Q: What does optPBE-vdW give for V4Co5RhPt2 (space group Cm, monoclinic)?
A: The energy of formation is -0.26 eV per atom.

Q: What does DFT (PBEsol) give for MnAu2Ga (space group Fm-3m, cubic)?
A: The density of states within about 0.4 eV of the Fermi level is 0.408 states/eV per atom, the spin polarisation near the Fermi level is -18.84 % and the largest spin moment on one atom is 3.832 μB.

Q: What does HSE06 hybrid DFT give for neutral v_{La} in MgLa2Pd3As4 (space group P-4m2, tetragonal) (40-atom cell, from the pure elements) (remark: doubtful: it includes the strain energy of another functional's geometry)?
A: The defect formation energy is 4.21 eV.

Q: What does DFT (PBEsol) give for Zr3NbN3 (space group Cmcm, orthorhombic)?
A: The energy of formation is -1.60 eV per atom.

Q: What does PBEsol+DMFT give for the (001) surface of Mn2VS4 (space group C2/m) (10.4 Å film)?
A: The largest lasting moment of a d shell in the paramagnet is 4.228 μB and the largest instantaneous moment of a d shell is 4.309 μB.

Task: estimate the r²SCAN+rVV10 result for TaNb2MoS8 (space group P-6m2, hexagonal).
Answer: density of states within about 0.4 eV of the Fermi level 0.313 states/eV per atom, spin polarisation near the Fermi level -38.45 % and largest spin moment on one atom 0.507 μB

Q: What does DFT (PBEsol) give for ordered LaGa0.5Al2.5 (space group Amm2, orthorhombic) (remark: without LO-TO splitting)?
A: The top optical phonon is 318 cm⁻¹.

Q: What does r²SCAN+rVV10 give for Tl4ZrTe4 (space group C2/m)?
A: The hole mass (harmonic mean over directions) is 0.489 m_e.

Q: What does PET-MAD-S 1.6 (machine-learned potential) give for BaRuIrAs2 (space group I-4m2, tetragonal)?
A: The lowest optical phonon at the zone centre (negative if imaginary) is 73.23 cm⁻¹.

Q: What does r2SCAN meta-GGA give for Li_{Zn} in Ca3Cu2Zn2Sb4 (space group P-3m1, trigonal) (1 in 6)?
A: The substitution energy is -0.90 eV.

Q: What does r2SCAN meta-GGA give for a (100)-oriented surface of BaNi2SnSb (space group P4/nmm, tetragonal) (6.8 Å film)?
A: The density of states within about 0.2 eV of the Fermi level is 0.810 states/eV per atom.

Task: estimate the HSE06 hybrid DFT result for neutral v_{Cu} (site 2 of 2) in YbCuAl2 (space group C2/m, monoclinic) (36-atom cell, from the pure elements) (remark: doubtful: it includes the strain energy of another functional's geometry).
Answer: defect formation energy 0.91 eV

Task: estimate the DFT (PBEsol) result for WMn2Al (space group Fm-3m, cubic).
Answer: density of states within about 0.2 eV of the Fermi level 0.797 states/eV per atom, mean Fermi velocity 2.418 10⁵ m/s, spin polarisation near the Fermi level -61.37 % and largest spin moment on one atom 0.570 μB

Task: estimate the revTPSS result for Pb_{Sn} in Pd7Sn (space group Fm-3m, cubic) (1 in 4) (remark: doubtful: it includes the strain energy of another functional's geometry).
Answer: substitution energy 1.17 eV

Q: What does SCAN+rVV10 give for neutral v_{Mn} in sodium permanganate (NaMnO4) (space group P21/c, monoclinic) (24-atom cell) (remark: doubtful: the moment doesn't fit the electron count, so bands are partly filled on this k-mesh)?
A: The net spin moment of the cell is 4.578 μB and the largest spin moment on one atom is 0.797 μB.

Q: What does GW (G0W0 from PBEsol) give for a neutral Se interstitial in WMo3Se5Te3 (space group Pm) (24-atom cell) (remark: doubtful: the cell, or its vacuum, may be too small for this result)?
A: The calculated widest gap near the Fermi level is 0.591 eV and the calculated gap between filled and empty levels is 0.591 eV.

Q: What does r2SCAN meta-GGA give for Cu_{Ru} in ruthenium diboride (RuB2) (space group Pmmn, orthorhombic) (1 in 8)?
A: The lattice constant a is 2.863 Å, the lattice constant b is 4.634 Å, the lattice constant c is 4.033 Å, the mean distance from the doped site to its 8 nearest neighbours is 2.181 Å and the change in volume per atom is -0.661 %.

Task: estimate the DFT (PBEsol) result for CdMg3Zn2Te6 (space group Cm).
Answer: hole mass (harmonic mean over directions) 0.348 m_e and energy of mixing from CdZn5Te6 and CdMg5Te6 in the Cm structure 10.47 meV/atom

Task: estimate the WC result for Ta6WC7 (space group C2/m) (remark: doubtful: it includes the strain energy of another functional's geometry).
Answer: energy of formation -0.60 eV per atom

Q: What does MS-B86bl give for neutral Si_{C} in ordered Nb2CSi0.5Sn0.5 (space group P-6m2, hexagonal) (32-atom cell)?
A: The density of states within about 0.4 eV of the Fermi level is 0.455 states/eV per atom.

Q: What does MACE-MPA-0 (machine-learned potential) give for ordered Hg0.5Zn0.5S0.75Te0.25 (space group P3m1, trigonal)?
A: The energy of formation is -0.36 eV per atom.

Q: What does optB88-vdW give for a (110)-oriented surface of CoNiCu (space group P4mm, tetragonal) (3.5 Å film)?
A: The net moment is 0.80 μB per atom.

Q: What does HSE06 hybrid DFT give for a (110)-oriented surface of chalcopyrite BeGeN2 (5.9 Å film)?
A: The electron affinity is 3.32 eV.

Q: What does rev-vdW-DF2 give for neutral v_{Se} (site 2 of 4) in ordered Hf0.5Ti0.5PtSe4 (space group P2/m, monoclinic) (24-atom cell)?
A: The density of states within about 0.4 eV of the Fermi level is 0.352 states/eV per atom.